DFT results

When TiSi3NbC5 in P3m1 is calculated with GGA-PBEsol, the density of states within about 0.2 eV of the Fermi level is 0.319 states/eV per atom.

We ran GGA-PBEsol on MnAg3 in Pm-3m (remark: not the ground state) and found that its lowest optical phonon at the zone centre (negative if imaginary) is 107.2 cm⁻¹.

We ran GGA-PBEsol on SrTa4O11 in P6322 and found that its mean electron mass is 1.87 m_e.

We ran SevenNet-l3i5 (machine-learned potential) on Ta3MoO8 in I4/mmm (remark: doubtful: the cell's symmetry or starting geometry may have kept it from a lower structure) and found that its bulk modulus is 277 GPa.